- OH-terminated amorphous HfO2 (6.7 OH nm⁻²), imidazole adsorbed, lateral cell area: 1.19 nm²: r2SCAN+rVV10 (remark: not checked against measurements; one patch of a glass that a learned potential made) energy change on adsorption of the intact molecule (negative if bound) -1.52 eV
- CaF2 (calcium fluoride) (Fm-3m), O at the F position neighboring O at the F position, charge 0, atom: Ca with 2 O at 2.25 to 2.26 Å and 6 F at 2.30 to 2.38 Å, 2.3 Å from the defect: PBEsol ΔSCF on r2SCAN geometries (remark: such values missed their lab check, which had only other elements) binding-energy shift of the Ca 2p photoemission peak from its position in the defect-free material -0.95 eV
- In single atom on pristine 1H-phase MoS2 monolayer, free-standing: RPBE on r2SCAN+rVV10 geometries (remark: not checked against measurements) barrier to cross the sheet from its landing position 7.27 eV
- gas-phase reaction SnMe3(GeH3) → SnMe3 + GeH3: a collision-limit estimate on ωB97M-V//PBE0-D3(BJ) (remark: not checked against measurements) log10 of the upper limit to the high-pressure-limit rate constant (s⁻¹) at 200 °C -11.1, log10 of the upper limit to the high-pressure-limit rate constant (s⁻¹) at 300 °C -6.0, log10 of the upper limit to the high-pressure-limit rate constant (s⁻¹) at 400 °C -2.4
- an O vacancy near the interface of Al2O3 on GaN(0001), 4.8 Å into the amorphous Al2O3 from interface 1, the Ga face, (0001), of GaN against Al2O3, at a site bonded to 3 Al, Fermi level at the VBM of GaN, against O2 molecules: HISS (remark: one site in one model; a lower structure may be missing; not checked against measurements) ΔEf, charge state +2 1.49 eV
- interface between two B20 CoSi(001) slabs with 2.6 interfacial O atoms per nm², layers listed bottom to top, close-packed directions aligned: r2SCAN + Landauer transport (remark: this method missed its lab check on sharp joins of pure metals; an idealized interface; may not be converged; sensitive to the cell, as the crystal has few channels) spin-resolved specific resistance (spin up) 45.8 fΩ m², spin-resolved specific resistance (spin down) 94.9 fΩ m²
- GaP (gallium phosphide) (F-43m), vacancy-type Frank partial dislocation, Burgers vector 1/3⟨111⟩, line along ⟨110⟩, fault plane (111), core structure: 5/7 ring, with every atom fourfold, dipole array with cores 16 Å apart: dielectric-dependent r2SCAN hybrid on r2SCAN geometries (remark: the same calculation in HSE06 missed its lab check; the cell has little or no gap, so it may not be converged; an electronic state is unsure) E_HOMO − E_VBM(bulk) over both dislocation cores, with bulk Eg = 2.35 eV 1.03 eV, lowest empty electronic level of the two cores, referenced to the bulk Ev (Eg,bulk = 2.35 eV) 1.25 eV
- α-cristobalite SiO2(101) with 4.9 single silanols per nm², etch step (*O)SiF3 + H2O(g) → *OH + SiF3(OH)(g) (H2O breaking the last Si-O back bond; once the site has reacted with 2 HF), 1.63 nm² cell: r2SCAN+rVV10 equilibrium length of the newly formed O-H bond in the optimized product structure 0.97 Å
- 1T-tantalum carbosulfide (P-3m1), r²SCAN geometry: r2SCAN + Boltzmann transport with a constant mean free path (remark: not checked against measurements; without dispersion, so weakly bound layers or chains may lie too far apart) transverse orbital magnetoresistance Δρ/ρ at Bλ = 100 T nm (averaged over three axes) 1.8 %, transverse orbital magnetoresistance Δρ/ρ at Bλ = 1000 T nm (averaged over three axes) 60 %, longitudinal orbital MR ratio [ρ(B) − ρ(0)]/ρ(0) at Bℓ = 100 T nm, three-axis mean 1.5 %, longitudinal orbital MR ratio [ρ(B) − ρ(0)]/ρ(0) at Bℓ = 1000 T nm, three-axis mean 22 %
- amorphous multicomponent oxide with In, Ga and Zn cations in a mole ratio of 2:3:1, O atom (bonded to 1 In and 2 Ga; 3.66 Å from the defect) at interstitial H (charge -1; as a hydroxyl; nearest metals Ga at 2.5 Å, Ga at 2.7 Å, In at 2.8 Å, In at 3.0 Å and Ga at 3.2 Å): r²SCAN (remark: not checked against measurements; a learned potential made the glass; it may ionize in a larger cell; metals trap two of the electrons, and in HSE06 such forms are almost never as stable as charge +1; without the cell's charged background, about 0.2 eV higher per unit of positive charge; with the core hole its sign may differ) initial-state oxygen 1s core-electron binding energy minus its mean value in the film without defects 0.18 eV, initial-state O 1s core-level binding energy shift relative to the same atom in the defect-free structure -0.26 eV
- Ge (germanium), B on a lattice site, q = -1: r²SCAN shortest B–Ge distance around B (×4) 2.16 Å, longitudinal force constant ΦL(B–Ge) for the 4 Ge atoms nearest to B 5.7 eV/Å²
- NO/Ir(111): rev-vdW-DF2 ΔZPE of adsorption 0.06 eV, q_ads (Bader) -0.52 e, adsorbate-induced work function change, one adsorbate per 1.03 nm² 0.17 eV, maximum harmonic vibrational wavenumber of the adsorbate 1453 1/cm
- wurtzite GaN co-doped with Ca (8.33% of cation sites) and Si (8.33% of cation sites), (0001) growth plane, -2% biaxial strain, disorder represented by a single quasi-random Ga40Ca4Si4N48 supercell: r2SCAN+rVV10 volume per cation 22.48 Å^3, unit-cell c/a ratio 1.682, ū (cell-averaged internal parameter) 0.3715, mean in-plane stress (tensile positive) -8.3 GPa
- neutral loss of H from rearranged gaseous RuH2F⁺ yielding the fragment ion RuHF⁺: ωB97M-V//ωB97X-D3(BJ) (remark: not checked against measurements) E_diss at 0 K 2.99 eV
- extra H atom at an interstitial site near the amorphous HfO2/amorphous In3GaZn2O8 interface, amorphous In3GaZn2O8 layer, 6.3 Å away from interface 1, bonded to 1 oxygen when the charge is +1 and to 2 indium when it is -1: TASK (remark: one site in one model; a metastable level in HSE06; the glass itself may hold the carrier; its depth differs with its charge; the same calculation in HSE06 missed its lab check) E(0/-1) − EV, with EV of amorphous In3GaZn2O8 0.52 eV
- an O vacancy with 2 N in place of 2 O beside it near the interface of amorphous HfO2 on amorphous In2O3, 0.0 Å into the amorphous HfO2 from interface 1: TASK (remark: one site in one model; a metastable level in HSE06; the defect moves or rebonds away from this site; includes a wider rearrangement of the stack; the same calculation in HSE06 missed its lab check) E(+1/0) − EV, with EV of amorphous In2O3 1.14 eV
- Lu2Ni3Si5 (Ibam), structure optimized with r2SCAN, axes chosen so that b > a > c: HSE06 + Boltzmann transport with a constant mean free path (remark: the same calculation in r2SCAN missed its lab check) low-field Hall coefficient R0 for H ∥ a at T = 295 K 5.12 ×10⁻¹⁰ m³/C, ordinary Hall effect (OHE) coefficient in a weak b-axis magnetic field at 295 K (negative for electrons) 8.92 ×10⁻¹⁰ m³/C, ordinary weak-field Hall coefficient at 295 K with the field along the c axis (negative for electron-like carriers) 11.9 ×10⁻¹⁰ m³/C, ordinary Hall effect (OHE) coefficient averaged over orientations at 295 K (weak field, negative for electrons) 8.65 ×10⁻¹⁰ m³/C
- InGaZnO4 (amorphous, low density, 5.53 g/cm³), O atom (bonded to 2 In and 1 Zn; 2.70 Å from the defect) at interstitial H (charge -1; as H on metal; nearest metals In at 2.0 Å, In at 2.0 Å, Zn at 2.4 Å, Zn at 2.9 Å and In at 3.1 Å): r²SCAN (remark: not checked against measurements; a learned potential made the glass; usually not the lowest form at this charge; without the cell's charged background, about 0.2 eV higher per unit of positive charge; with the core hole its sign may differ) initial-state oxygen 1s core-electron binding energy minus its mean value in the film without defects -0.56 eV, initial-state O 1s core-level binding energy shift relative to the same atom in the defect-free structure -0.15 eV
- isolated Al adatom on Al(100): transition-state theory on r2SCAN+rVV10 (remark: this method missed its lab check on barriers; the prefactor is assumed, and may be tenfold off) per-path rate constant for adatom exchange with a surface atom at 25 °C 7e+08 s⁻¹, per-path rate constant for adatom exchange with a surface atom at 100 °C 4.6e+09 s⁻¹, per-path rate constant for adatom exchange with a surface atom at 250 °C 4e+10 s⁻¹, per-path rate constant for adatom exchange with a surface atom at 400 °C 1.3e+11 s⁻¹
- gaseous Ag(MeCp): PBE0-D3(BJ) minimum Ag-C distance from the central atom to a ligand 2.156 Å, r_max(Ag–C), central atom to ligand 3.507 Å, intrinsic atomic orbital charge on the central Ag 0.47 e, Q_Bader of the central Ag 0.34 e
- aqueous-phase H2O2 oxidation of the Ge-H bond in the GeH(GeH3)F-H cluster model of Ge, stepwise oxidation mechanism, 3 additional explicit waters, etchant concentration 1 mol/L: r2SCAN-D4/SMD//B3LYP-D4 (remark: this method missed its lab check; the change with temperature is unreliable; ωB97M-V's barriers for Ge and SiGe are far above those from measured etch rates) base-10 logarithm of the per-bond Eyring rate in s⁻¹ at 80 °C and an etchant concentration of 1 mol L⁻¹ -3.6
- RhSi (rhodium silicide) (Pnma), isolated [010] nanowire with a diameter of 1.06 nm, made, longitudinal transport at 300 K, one 20-atom Rh10Si10 unit per period: RPBE on rescaled r2SCAN geometries (remark: not checked against measurements; partly reconstructed from the ideal cut) ballistic conductance 4.92 G₀, Sharvin conductance per unit area 0.422 ×10¹⁵ S/m², ballistic conductance per area normalized to the bulk value 1.15, σ/σ_bulk in the constant relaxation time approximation with τ = τ_bulk 0.607
- pristine β-Si3N4(0001), O atom (in O2; bonded to O, and to Si of the surface) of reacted O3 (split into O (on Si) and O2 (on N and Si)), adsorbed at an areal density of 0.67/nm²: r2SCAN+rVV10 (remark: the surface is metastable, as it has a lower form; other products may be lower) bonded O–O distance 1.57 Å, d(O–Si_surf) 1.67 Å, height above the topmost non-hydrogen atom of the adsorbate-free surface 0.9 Å
- t-phase (P42/nmc) Hf0.5Zr0.5O2 with La and Ge dopants on 12.5% and 6.25% of the cation sites and compensating vacancies on 3.12% of the O sublattice, σ = 0, single SQS configuration, Hf13Zr13La4Ge2O62: r2SCAN+rVV10 (remark: the tetragonal cell is distorted, and is tetragonal only on average; the atoms moved further after the cell was relaxed, which leaves some stress) mean qB(La) 2.16 e, mean qB(Hf) 2.72 e, mean qB(Zr) 2.68 e, mean qB(Ge) 2.49 e, mean qB(O) -1.35 e
- O2 adsorbate on a hydroxylated TiO2(001) anatase surface with a terminal OH coverage of 4.7 per nm², molecular adsorbate, areal density 0.78 nm⁻²: rev-vdW-DF2//r2SCAN+rVV10 (remark: not checked against measurements; the real surface's reconstruction is left out) E_ads (negative for stable adsorption) -0.11 eV
- gas-phase ion-pair formation e⁻ + GaCp → Ga⁺ + Cp⁻ + e⁻: PBE0-D3(BJ)//ωB97X-D3(BJ) (remark: not checked against measurements) thermochemical threshold at 0 K 7.90 eV
- OH-terminated amorphous Ta2O5 (4.7 OH nm⁻²), reaction [C4H9O3P]H* + HfCl4 → [C4H9O3P]HfCl3* + HCl at a full inhibitor layer of butylphosphonic acid (bound by BuPO3H2 + OH* → PC4H10O3* + H2O; 4.7 per nm²), less one molecule per cell,, lateral cell area: 1.27 nm²: optB88-vdW//r2SCAN+rVV10 (remark: not checked against measurements; from a constrained structure, not a true saddle; one patch of a glass that a learned potential made; the products lie above the transition state; the reference layer relaxed to a lower form; the slab has a lower form) transition-state energy relative to the separated reactants -1.12 eV
- AlH(CH3)2Cl* + RuCl(CO)3* → Al(CH3)2Cl* + RuHCl(CO)3* on RuAl(100) (Al termination): rev-vdW-DF2 (remark: this method missed its lab check; no saddle, as the path falls straight to the products) energy of the highest point on the proposed path relative to the reactants adsorbed separately 1.18 eV
- h-boron nitride, Sn at the B position: DD-RSH-CAM (remark: this method missed its lab check) maximum stable charge state 1 e, lowest stable charge state -1 e
- amorphous indium gallium zinc oxide (In:Ga:Zn = 2:1:3 in atomic ratio) with interstitial hydrogen, site average, EF at the conduction-band edge, referenced to ½H2: HSE06 (remark: a learned potential made the glass; not checked against measurements) ΔEf (charge +1) -0.81 eV, formation energy of the defect with charge -1 (non-hydride configurations excluded at charge -1) 1.21 eV
- gaseous Ir(NMe2)2, name: bis(dimethylamido)iridium: binary-encounter-Bethe (BEB) theory on Hartree-Fock orbitals with an ωB97M-V threshold (remark: not checked against measurements; its ionization threshold is unsure; Hartree-Fock's electronic state may differ from DFT's) total electron-impact ionization cross section at 50 eV 20.4 Å², total electron-impact ionization cross section at 70 eV 21.6 Å², total electron-impact ionization cross section at 100 eV 21.1 Å², total electron-impact ionization cross section at 200 eV 16.9 Å², total electron-impact ionization cross section at 500 eV 10.0 Å², total electron-impact ionization cross section at 1000 eV 6.09 Å²
- the reactant complex of the gas-phase reaction HN(CH3)2 + cyclo[OSiH2OSiH2OSiH2OSiH2] → CH3N(CH3)SiH2OSiH2OSiH2OSiH2OH, singlet; second reactant: a molecular model of a siloxane ring of four Si; surface modeled: silica: PW6B95-D3(BJ)//ωB97X-D3(BJ) (remark: not checked against measurements) enthalpy minus the summed enthalpies of the isolated reactants, all at 298 K -27.4 kJ mol⁻¹